GeSnS2Te2 (P-3m1) by rev-vdW-DF2 => V/N 26 A^3/atom
monoclinic C₇H₈S (P2₁), +3.6% isotropic strain within the (010) plane by HSE06+BSE => ground-state direct-exciton binding energy 1.320 eV, refractive index n at 589 nm with electron-hole interaction 1.854
cubic Ba₂NaO₆At (Fm3̄m), uniaxially strained by -2.4% along [001] by PET-MAD-S 1.6 (machine-learned potential) => E(ε) − E(0) 4.257 meV atom⁻¹, σ_uniaxial (tensile > 0) -3.943 GPa
TaTi2SiC4 (P3m1), -3% biaxial strain in the (10-10) plane by HISS => V/N 12 A^3/atom
tetragonal Ni₁₂Fe₃Mn (P4/mmm), uniaxially strained by +1% along [110] by HSE06 hybrid DFT => calculated electronic band gap 0.0 eV
rhombohedral SnNi₆Ca₂C (R3̄m), -1.2% isotropic strain within the (0001) plane by r2SCAN meta-GGA => unit-cell parameter a 5.281 Å, lattice parameter c 18.40 Å, crystal density 6.311 g/cc, average distance from each atom to its closest neighbor 2.136 Å, minimum first-shell distance around C 1.874 Å, d_max from C to its first coordination shell 1.874 Å
GeIBr2 (C2/m), at 2 GPa by evGW0@r2SCAN => calculated electronic band gap 4.4 eV
tetragonal BiPbSe₂F (P4/nmm) by SevenNet-l3i5 (machine-learned potential) => elastic modulus C44 8.28 GPa, ν (Hill average) 0.346, polycrystalline longitudinal sound velocity 2.922 km/s, speed of sound (shear waves, polycrystal) 1.417 km/s, Debye temperature from elastic constants 160.3 K